First-principles data

| Compound | Space group | Case | Functional | Remark | Result |
|---|---|---|---|---|---|
| wurtzite ZnO | No. 186 | Tc-for-Zn substitution, charge +1, spin 2, about Cs symmetry | r2SCAN on HSE06 geometries | - | net spin magnetization summed over all O sites 0.70 electrons; net spin magnetization summed over all Tc sites 3.17 electrons; net spin magnetization summed over all Zn sites 0.13 electrons |
| rutile SnO2 | - | S-for-O substitution, charge +1, spin 1/2, about C2v symmetry | DD-PBE0 on HSE06 geometries | this charge is never the stable one | net spin magnetization summed over all O sites 0.24 electrons; net spin magnetization summed over all S sites 0.78 electrons; net spin magnetization summed over all Sn sites -0.02 electrons |
| low quartz (SiO2) | - | Tc-for-Si substitution, charge -1, spin 2, about C2 symmetry | HSE06 | - | net spin magnetization summed over all O sites 0.68 electrons; net spin magnetization summed over all Si sites 0.05 electrons; net spin magnetization summed over all Tc sites 3.27 electrons |
| monoclinic ZrO2 | - | Pt-for-Zr substitution, charge +2, spin 1, about C1 symmetry | r2SCAN on HSE06 geometries | a lower, rearranged state exists | net spin magnetization summed over all O sites 1.44 electrons; net spin magnetization summed over all Pt sites 0.58 electrons; net spin magnetization summed over all Zr sites -0.02 electrons |
| cubic Y2O3 | Ia-3 | vacancy of O next to a vacancy of Y, charge -2, spin 1/2, on the Y site with 6 O at a mean 2.28 Å, about C1 symmetry | DD-PBE0 on HSE06 geometries | - | net spin magnetization summed over all O sites 0.29 electrons; net spin magnetization summed over all Y sites 0.71 electrons |
| zircon-type ZrSiO4 | - | Y-for-Zr substitution, charge 0, spin 1/2, about C1 symmetry | DD-PBE0 on HSE06 geometries | the defect's images may have set the spin's place | net spin magnetization summed over all O sites 1.03 electrons; net spin magnetization summed over all Si sites -0.01 electrons; net spin magnetization summed over all Y sites 0.00 electrons; net spin magnetization summed over all Zr sites -0.02 electrons |